DFT results

formula & system & theory & remark & defect level (+2/0) above EV of 4H-SiC [eV] \\
\hline
a Si vacancy with added 2 H near the interface of nitrided SiO2 on 4H-SiC(11-20) & 2.2 Å into the 4H-SiC from interface 1 & HSE06 & one site in one model; the defect moves or rebonds away from this site; includes a wider rearrangement of the stack; a broken-symmetry spin state; this method missed its lab check & 0.74 \\